Simulation summary

GaAlTe2 (space group Pna21) by HSE06 => calculated E_g (direct) 1.76 eV
rhombohedral potassium cyanide (space group R3m), compare: mixture by LDA => V_LDA 17.14 Å³/atom, LDA-calculated formation enthalpy ΔH_f at 0 K -0.242 eV atom⁻¹; vs observed: KCN (Fm-3m): formation enthalpy = -113 kJ/mol (298 K)
orthorhombic InSn2I4Cl (space group Fmm2) by an optimally tuned hybrid (PBE-based, with a spin-orbit correction) => calculated energy difference ΔE_g between the smallest direct and fundamental band gaps using the optimally tuned (OT) hybrid 0.23 eV
hexagonal Li2Yb3ZnSn3 (space group P-6m2) by r²SCAN => theoretical density 7.56 g/cm³, cohesive energy per atom 2.89 eV atom⁻¹, electronic density of states at the Fermi level N(E_F) 0.637 per eV per atom
rhombohedral Er2NiBi2 (space group R3m) by r²SCAN => relative mass taken up as O2 in the first step 2.0 %
rhombohedral NaEuO2 (space group R-3m) by PBEsol with Hubbard-I f levels => calculated Hubbard-I band gap, where it vanishes or is determined by a 4f level 3.3 eV
Li2MnOS (space group I212121) by r²SCAN => theoretical density 3.14 g/cm³, decomposition energy ΔE_d (compound minus competing phases) 8 meV/atom, cohesive energy per atom 4.10 eV atom⁻¹
HfPtGe (space group P-62m) by r²SCAN => calculated energy band gap 0.00 eV
Li4Mg3O5 (space group R-3m) by r²SCAN => G-modulus 100.8 GPa, elastic modulus 238 GPa
cubic LuCrF6 (space group Fm-3m) by a test of r²SCAN+U's magnetic order (no splitting calculated) => mean altermagnetic spin-splitting energy calculated with the HSE06 hybrid functional 0.000 eV
orthorhombic Zr3O5Te (space group Pmmn) by r²SCAN+rVV10 => atomic volume 13.9 Å³/atom
cubic NaCu3TiS4 (space group P-43m) by r²SCAN => theoretical density 3.66 g/cm³, decomposition energy ΔE_d (compound minus competing phases) -14 meV/atom, cohesive energy per atom 4.19 eV atom⁻¹